Calculated properties

crystal; system; method; remark; result
t-Hf0.5Zr0.5O2 (101) slab in vacuum (P42/nmc, 6 cation layers); indexed on a 3.6 × 3.6 × 5.2 Å cell, Hf and Zr in alternate planes, with 2 H2O taken up on each face, doped with 2 La for Hf and 1 O vacancy per 45 Å² cell, dopants in the second cation layer at the face with the higher vacuum level before doping; r2SCAN on r2SCAN+rVV10 geometries; not checked against measurements; solution energy (hexagonal La2O3 consumed, monoclinic HfO2 formed) -0.183 eV per La
freestanding ZrO2 membrane with (111) faces and 6 cation layers, derived from the monoclinic P21/c polymorph; bare slab, 2 La_Zr + 1 V_O per 49 Å² cell, La in the topmost cation layer; r2SCAN+rVV10; not checked against measurements; "solution energy (hexagonal La2O3 consumed, monoclinic ZrO2 formed) -0.714 eV per La; dopant-induced shift in the vacuum-level step ΔE_vac (dopant side minus far side) -0.53 eV"
unsupported (101) thin film of I41/amd anatase TiO2 with a thickness of 6 metal-atom layers; 2 × 1 lateral supercell, no passivation, La_Ti ×2 and V_O ×1 per 39 Å² cell, dopants in the outermost cation plane; r2SCAN+rVV10; not checked against measurements; "solution energy (taking up hexagonal La2O3 and giving off rutile TiO2) 0.252 eV per La; dopant-induced shift in the vacuum-level step ΔE_vac (dopant side minus far side) -1.04 eV"